Q: What does r2SCAN+rVV10 give for the reaction O-Ta(NMe2)2(OH)2* + H2O → O-Ta(NMe2)(OH)3* + HNMe2 (co-reactant's ligand exchange; following O-H* + Ta(NMe2)5 → O-Ta(NMe2)4* + HNMe2 and then O-Ta(NMe2)4* + H2O → O-Ta(NMe2)3(OH)* + HNMe2 and then O-Ta(NMe2)3(OH)* + H2O → O-Ta(NMe2)2(OH)2* + HNMe2; the grafted Ta is bonded to one O and one OH of the surface) on α-cristobalite SiO2(101) with 4.9 single silanols per nm² (1.63 nm² cell)?
A: The imaginary wavenumber of the transition state (lower limit) is 236 1/cm.